{"formula": "Be13C5N2", "sg": "Amm2", "xc": "DFT-r2SCAN", "formation energy per atom [eV per atom]": -0.46}
{"formula": "Au2InGaAlSn", "sg": "P-4m2", "xc": "DFT-r2SCAN", "formation energy per atom [eV per atom]": -0.25}
{"formula": "TlBa6Lu2Ta3O18", "sg": "I4/m", "case": "(001)-oriented surface", "xc": "DFT-r2SCAN", "surface formation energy [J/m^2]": 1.11}
{"formula": "Sc2HfWOs4", "sg": "R-3m", "xc": "DFT-r2SCAN", "formation energy per atom [eV per atom]": -0.49}
{"formula": "LaOCl", "sg": "R-3m", "experimental value": "LaOCl (PbFCl type, P4/nmm): density = 5.41 g/cm³ (X-ray density from lattice constants, X-ray diffraction)", "xc": "DFT-r2SCAN", "mass per unit volume [g/cm^3]": 4.49, "energy relative to competing phases [meV per atom]": 108, "cohesion energy [eV per atom]": 6.09}
{"formula": "Zr4MnBi2", "sg": "I4/mcm", "xc": "DFT-r2SCAN", "shear modulus G [GPa]": 48, "E [GPa]": 118}
{"formula": "In7GaP8", "sg": "F-43m", "case": "(110) surface", "xc": "r2SCAN+rVV10", "surface formation energy [J/m^2]": 0.85}
{"formula": "Be3TeSe2", "sg": "Cmc21", "case": "carriers: holes", "xc": "HSE06 without spin-orbit coupling, at 300 K", "HSE06 hole DOS effective mass without spin-orbit coupling [m_e]": 0.82}
{"formula": "Y4Bi4Sn6RuWO28", "sg": "P1", "xc": "r2SCANh", "calculated energy gap [eV]": 1.29}
{"formula": "Li7Hf14N18", "sg": "P-31m", "xc": "DFT-r2SCAN", "formation energy per atom [eV per atom]": -1.67}
{"formula": "TiSnMoO7", "sg": "P2_1/c", "xc": "r2SCAN+rVV10", "formation energy per atom [eV per atom]": -2.40}
{"formula": "Fe16SnSi15O48", "sg": "P1", "xc": "r2SCAN+U", "formation energy per atom [eV per atom]": -2.42}